First-principles data

When the (11-20) surface of GaAlO3 in R-3 (7.4 Å film) is calculated with GGA-PBE, the ionization energy is 7.02 eV. When a (1 0 0)-oriented tetragonal O3W surface in P4/ncc (7.9 Å thick film) is calculated with GGA-PBEsol, the ionization energy is 8.56 eV. We ran GGA-PBEsol on a (1 1 0)-oriented SSeSn surface in Imma (5.3 Å thick film) and found that its ionization energy is 5.68 eV. We ran SCAN on a (1 0 0)-oriented ordered Si0.5Ge0.5C surface in P-4m2 (H-terminated 7.9 Å slab) and found that its ionization energy is 4.89 eV. When a (0 1 0)-oriented ordered Sb2Se0.5Te2.5 surface in Cm (4.2 Å thick film) is calculated with r²SCAN, the ionization energy is 5.01 eV. We ran HSE06@PBE on a (0 0 1)-oriented InSe surface in Pnnm (10.3 Å thick film) and found that its ionization energy is 5.84 eV. When the (001) surface of CuP2 in P21/c (13.9 Å film) is calculated with GGA-PBE, the ionization energy is 5.25 eV. We ran GGA-PBE on the (11-20) surface of PbMgSeTe in R3m (6.4 Å film) and found that its ionization energy is 4.65 eV.